TlPbSnBr5 (space group C2/c) was studied in r2SCAN+rVV10, where its mean Bader basin volume (Tl) equals 33.8 Å³, its mean Bader basin volume (Pb) equals 25.8 Å³, its mean Bader basin volume (Sn) equals 25.2 Å³ and its mean Bader basin volume (Br) equals 38.9 Å³.
Within DFT-r2SCAN, La6Pt13Al4 (space group Im-3m) is found to have a mean Bader basin volume (La) of 19.8 Å³, a mean Bader basin volume (Pt) of 24.0 Å³ and a mean Bader basin volume (Al) of 7.7 Å³.
hexagonal HfRuGa (space group No. 189) was studied in DFT-r2SCAN, where its mean Bader basin volume (Hf) equals 13.4 Å³, its mean Bader basin volume (Ru) equals 19.7 Å³ and its mean Bader basin volume (Ga) equals 15.2 Å³.
Within DFT-r2SCAN, orthorhombic ScBeB4 (space group No. 55) is found to have a mean Bader basin volume (Sc) of 9.2 Å³, a mean Bader basin volume (Be) of 2.0 Å³ and a mean Bader basin volume (B) of 9.9 Å³.